First-principles data

formula & space group & theory & exfoliation energy (E$_{exf}$) [meV/Å²] & exfoliation energy per atom [meV/atom] & N(E$_F$) of the monolayer [per eV per atom] & Φ$_{monolayer}$ [eV] & layer thickness z$_{max}$ − z$_{min}$ from atomic coordinates [Å] \\
\hline
tetragonal Sr$_2$CoIrSi$_2$ & P$\bar{4}$m2 & r2SCAN+rVV10 & 54.7 & 145 & 0.86 & 2.77 & 5.29 \\